K3Na3Ge4O in P63mc
functional: DFT (r2SCAN)
magnetic moment per atom: 0.00 μ_B/atom

(0001) ilmenite sodium metaantimonate surface
functional: DFT (r2SCAN)
surface energy γ: 0.35 J/m²

Sr4Hf3O10 in I4/mmm
functional: DFT (r2SCAN)
magnetic moment per atom: 0.00 μ_B/atom

Ca3Y2S6 in C2/m
functional: hybrid DFT (HSE06)
calculated electronic band gap: 3.05 eV

PdAg2F in R3m
functional: DFT (r2SCAN)
ρ: 9.60 g/cc
energy relative to competing phases: 33 meV per atom
density of states at the Fermi energy: 0.41 per eV per atom

SiBrCl in Cmcm
functional: hybrid DFT (HSE06)
calculated min. direct gap: 2.61 eV
calculated band gap in the presence of spin-orbit coupling: 2.58 eV

CdSiP2 in Pca21
functional: DFT (r2SCAN)
ρ: 3.96 g/cc
energy relative to competing phases: -111 meV per atom
cohesive energy E_c: 3.42 eV per atom
observed: CdSiP2 (chalcopyrite, I-42d): density = 3.97 g/cm³ (pycnometric)

Hf3Ni3Sb4 in I-43d
functional: hybrid DFT (HSE06)
calculated min. direct gap: 1.01 eV

CaIrZn in Cmcm
functional: DFT (r2SCAN)
formation enthalpy: -0.44 eV per atom

KCuMgTe2 in P3m1
functional: DFT (r2SCAN)
ρ: 4.22 g/cc
energy relative to competing phases: 27 meV per atom
cohesive energy E_c: 3.04 eV per atom

LuReC2 in P63/mmc
functional: DFT (r2SCAN)
compression modulus: 273 GPa

Zr10Ga4Sn3 in P31m
functional: DFT (r2SCAN)
atomic volume: 21.2 Å³/atom

K4PdPtAs4 in C2/m
functional: hybrid DFT (HSE06)
calculated electronic band gap: 1.21 eV

RaSiP2 in C2/c
functional: r2SCANh
magnetic moment per atom: 0.00 μ_B/atom

lanthanum(III) oxide (La2O3) in P63mc
functional: hybrid DFT (HSE06)
calculated electronic band gap: 5.20 eV
observed: La2O3 (P-3m1): band gap = 6.0 eV (indirect, approximate)

(101) Cu2GaAlTe4 surface in I-4
functional: r2SCAN+rVV10
surface energy γ: 0.55 J/m²